[HSE06+D3] rocksalt strontium monoselenide (space group Fm-3m, No. 225): zone-centre transverse optical phonon frequency = 149 cm-1; vs experiment: zone-centre TO phonon 141 cm⁻¹
[optB88-vdW] B1 rubidium chloride: zone-centre transverse optical phonon frequency = 126 cm-1; vs experiment: zone-centre TO phonon 116 cm⁻¹ (infrared reflectivity oscillator fit)
[r2SCANh] disodium trititanate (space group P2₁/m, No. 11) (remark: the highest polar mode's): zone-centre transverse optical phonon frequency = 930 cm-1
[GGA-PBE] KI (space group Fm-3m): zone-centre transverse optical phonon frequency = 87.8 cm-1; vs experiment: zone-centre TO phonon 100 cm⁻¹ (Raman scattering)
[BLYP] B1 lithium bromide: zone-centre transverse optical phonon frequency = 77.8 cm-1; vs experiment: zone-centre TO phonon 170.9 cm⁻¹ (300 K)
[GGA-PBE] aluminium antimonide: zone-centre transverse optical phonon frequency = 304 cm-1; vs experiment: zone-centre TO phonon 318 cm⁻¹ (ZnS structure, infrared reflectivity oscillator fit)
[PET-MAD, harmonic, on a structure that the potential relaxed and DFT didn't] zinc-blende ZnS (space group F-43m): zone-centre transverse optical phonon frequency = 277 cm-1; vs experiment: zone-centre TO phonon 276 cm⁻¹ (zincblende, 298 K, Raman scattering)
[HSE] rocksalt baria: zone-centre transverse optical phonon frequency = 95.8 cm-1; vs experiment: zone-centre TO phonon 146 cm⁻¹